DFT results

HfO2 on gallium-terminated (001) GaAs, Ga atom (bonded to 1 H at 1.55 Å, 1 O at 1.87 Å and 2 As at 2.43 to 2.44 Å; 0.6 Å into the GaAs from the interface) in a stack by HSE06 ΔSCF (remark: atoms' shifts narrowly missed their lab check; one small model of the interface) → Ga 2p XPS peak shift toward higher binding energy from the average position inside the GaAs -0.25 eV
vacant lattice site on the (10-12) surface of Ru in the hcp structure, in a larger cell of 128 sites, ideal cut, lowest-energy termination by RPBE (remark: the same calculation in r2SCAN missed its lab check on pure metals' adatoms) → migration barrier along [010] 1.08 eV, activation energy for migration across [010] 2.32 eV